CCuLa2Pt (P4/mmm)
functional: HSE06
calculated band gap: 0.00 eV